Computed values

We ran GGA-PBEsol on a neutral vacancy on the C sublattice in Ta₄C₂SiGe (P-6m2) (32-atom cell, from the pure elements) and found that its formation energy is 2.2 eV.
We ran r2SCAN+SOC on a neutral vacancy on the Pd sublattice in Pd₃Tl₂Se₂ (R-3m) (28-atom cell, from the pure elements) (remark: doubtful: it includes the strain energy of another functional's geometry) and found that its formation energy is 0.7 eV.
When a neutral Sn-on-Ge antisite (next to 5 S and 1 Se) in Sn8Ge2S9Se (P1) (40-atom cell, from the pure elements) is calculated with GGA-PBEsol, the formation energy is -0.4 eV.
When the neutral C interstitial in Ca₃MgPd₈ (Cm) (36-atom cell, from the pure elements) is calculated with r2SCAN+D3(BJ)-ATM (remark: doubtful), the formation energy is 2.0 eV.